Calculated properties

According to r2SCAN+rVV10 shifted to the HSE06 gap, K₂TeSe₄ (space group C2/m, no. 12) has a long-wavelength refractive index of 2.87, an ε∞ of 8.26, a n(589 nm) of 3.49, a birefringence in the long-wavelength limit of 0.433, a birefringence Δn at 589 nm of 0.725 and a direct optical absorption onset E_onset at 1 μm⁻¹ of 1.65 eV. At the r2SCAN shifted to the HSE06 gap level, PbLi₂GeSe₄ (space group I-42m, no. 121) shows a long-wavelength refractive index of 2.78, an ε∞ of 7.72, a n(589 nm) of 3.16, a birefringence in the long-wavelength limit of 0.028, a birefringence Δn at 589 nm of 0.044 and a direct optical absorption onset E_onset at 1 μm⁻¹ of 2.59 eV. According to r2SCAN shifted to the HSE06 gap, InMgF₅ (space group C2/c, no. 15) has a long-wavelength refractive index of 1.43, an ε∞ of 2.05, a n(589 nm) of 1.44, a birefringence in the long-wavelength limit of 0.006, a birefringence Δn at 589 nm of 0.007 and a constringence of 89. Experiment gives VF3 (R-3c) a refractive index of 1.536 (at 589 nm, in the basal plane). At the r2SCAN+U shifted to the HSE06 gap level, vanadium trifluoride (space group I4₁/a, no. 88) shows a long-wavelength refractive index of 1.47, an ε∞ of 2.16, a n(589 nm) of 1.50, a constringence of 15, a direct optical absorption onset E_onset at 1 μm⁻¹ of 3.31 eV and a calculated blueshift of the absorption onset from the bandgap of 0.31 eV. According to r2SCAN+rVV10 shifted to the HSE06 gap, C14H19N2O2 (space group Cc) has a long-wavelength refractive index of 1.67, an ε∞ of 2.79, a n(589 nm) of 1.70, a birefringence in the long-wavelength limit of 0.251, a birefringence Δn at 589 nm of 0.284 and a constringence of 28. At the r2SCAN shifted to the HSE06 gap level, RhF3 (space group R-3c) shows a long-wavelength refractive index of 2.07, an ε∞ of 4.29, a n(589 nm) of 2.20, a birefringence in the long-wavelength limit of 0.059, a birefringence Δn at 589 nm of 0.076 and a constringence of 10. According to r2SCAN shifted to the HSE06 gap, EuGdAl3O7 (space group P21) has a long-wavelength refractive index of 1.81, an ε∞ of 3.29, a n(589 nm) of 2.06, a birefringence in the long-wavelength limit of 0.060, a birefringence Δn at 589 nm of 0.249 and a direct optical absorption onset E_onset at 1 μm⁻¹ of 2.18 eV. According to r2SCAN+rVV10 shifted to the HSE06 gap, BaMgBr4 (space group I41/a) has a long-wavelength refractive index of 1.79, an ε∞ of 3.20, a n(589 nm) of 1.82, a birefringence in the long-wavelength limit of 0.001, a birefringence Δn at 589 nm of 0.001 and a constringence of 35. According to r2SCAN shifted to the HSE06 gap, PdFrF₅ (space group Imma, no. 74) has a long-wavelength refractive index of 1.74, an ε∞ of 3.04, a n(589 nm) of 1.85, a birefringence in the long-wavelength limit of 0.079, a birefringence Δn at 589 nm of 0.202 and a direct optical absorption onset E_onset at 1 μm⁻¹ of 2.64 eV. At the r2SCAN shifted to the HSE06 gap level, Pt₃Ba₄O₉ (space group P1, no. 1) shows a long-wavelength refractive index of 2.19, an ε∞ of 4.81, a n(589 nm) of 2.26, a birefringence in the long-wavelength limit of 0.175, a birefringence Δn at 589 nm of 0.204 and a constringence of 22. According to r2SCAN+rVV10 shifted to the HSE06 gap, Tl2ZrS3 (space group P21/m) has a long-wavelength refractive index of 2.93, an ε∞ of 8.59, a n(589 nm) of 3.35, a birefringence in the long-wavelength limit of 0.064, a birefringence Δn at 589 nm of 0.089 and a direct optical absorption onset E_onset at 1 μm⁻¹ of 1.86 eV. According to r2SCAN+U shifted to the HSE06 gap, V₄O₅F₇ (space group P1, no. 1) has a long-wavelength refractive index of 2.05, an ε∞ of 4.20, a n(589 nm) of 2.20, a birefringence in the long-wavelength limit of 0.301, a birefringence Δn at 589 nm of 0.419 and a direct optical absorption onset E_onset at 1 μm⁻¹ of 2.68 eV. According to r2SCAN+rVV10 shifted to the HSE06 gap, NaFr₂As (space group P6₃/mmc, no. 194) has a long-wavelength refractive index of 2.92, an ε∞ of 8.52, a n(589 nm) of 3.00, a birefringence in the long-wavelength limit of 0.184, a birefringence Δn at 589 nm of 1.239 and a direct optical absorption onset E_onset at 1 μm⁻¹ of 0.57 eV. According to r2SCAN+U shifted to the HSE06 gap, SrAg2FeF8 (space group P2/m) has a long-wavelength refractive index of 2.30, an ε∞ of 5.31, a n(589 nm) of 1.50, a birefringence in the long-wavelength limit of 1.571, a birefringence Δn at 589 nm of 0.776 and a direct optical absorption onset E_onset at 1 μm⁻¹ of 0.86 eV. According to r2SCAN+rVV10 shifted to the HSE06 gap, Ra₂HOAt (space group C2/m, no. 12) has a long-wavelength refractive index of 2.00, an ε∞ of 4.01, a n(589 nm) of 2.07, a birefringence in the long-wavelength limit of 0.034, a birefringence Δn at 589 nm of 0.041 and a constringence of 20. According to r2SCAN+rVV10 shifted to the HSE06 gap, PuInNa₂I₆ (space group R3, no. 146) has a long-wavelength refractive index of 2.03, an ε∞ of 4.11, a n(589 nm) of 2.27, a birefringence in the long-wavelength limit of 0.012, a birefringence Δn at 589 nm of 0.124 and a direct optical absorption onset E_onset at 1 μm⁻¹ of 2.12 eV. At the r2SCAN+rVV10 shifted to the HSE06 gap level, Fr₂SeBr₄ (space group I4/mmm, no. 139) shows a long-wavelength refractive index of 1.93, an ε∞ of 3.72, a n(589 nm) of 2.02, a birefringence in the long-wavelength limit of 0.408, a birefringence Δn at 589 nm of 0.510 and a constringence of 12. According to r2SCAN+rVV10 shifted to the HSE06 gap, C14H36Cd2Cl8N6 (space group P-1) has a long-wavelength refractive index of 1.64, an ε∞ of 2.68, a n(589 nm) of 1.65, a birefringence in the long-wavelength limit of 0.014, a birefringence Δn at 589 nm of 0.016 and a constringence of 49. According to r2SCAN shifted to the HSE06 gap, GaPdNaO₄ (space group Imma, no. 74) has a long-wavelength refractive index of 2.24, an ε∞ of 5.03, a n(589 nm) of 2.37, a birefringence in the long-wavelength limit of 0.273, a birefringence Δn at 589 nm of 0.328 and a constringence of 13. According to r2SCAN shifted to the HSE06 gap, Na7US6 (space group R3) has a long-wavelength refractive index of 2.00, an ε∞ of 3.99, a n(589 nm) of 2.10, a birefringence in the long-wavelength limit of 0.029, a birefringence Δn at 589 nm of 0.034 and a direct optical absorption onset E_onset at 1 μm⁻¹ of 3.12 eV. At the r2SCAN shifted to the HSE06 gap level, TiLi₂Se₃ (space group C2/m, no. 12) shows a long-wavelength refractive index of 3.26, an ε∞ of 10.6, a n(589 nm) of 2.86, a birefringence in the long-wavelength limit of 0.454, a birefringence Δn at 589 nm of 0.769 and a direct optical absorption onset E_onset at 1 μm⁻¹ of 1.45 eV. At the r2SCAN+U shifted to the HSE06 gap level, UKRbBr₆ (space group P-31c, no. 163) shows a long-wavelength refractive index of 1.66, an ε∞ of 2.76, a n(589 nm) of 1.69, a birefringence in the long-wavelength limit of 0.008, a birefringence Δn at 589 nm of 0.008 and a constringence of 27. At the r2SCAN+rVV10 shifted to the HSE06 gap level, C₁₃H₉FN₂O₄ (space group P2₁, no. 4) shows a long-wavelength refractive index of 1.73, an ε∞ of 3.01, a n(589 nm) of 1.77, a birefringence in the long-wavelength limit of 0.130, a birefringence Δn at 589 nm of 0.141 and a constringence of 27. According to r2SCAN+U shifted to the HSE06 gap, UPbLi₂Br₈ (space group P-1, no. 2) has a long-wavelength refractive index of 1.87, an ε∞ of 3.50, a n(589 nm) of 1.92, a birefringence in the long-wavelength limit of 0.086, a birefringence Δn at 589 nm of 0.103 and a constringence of 21.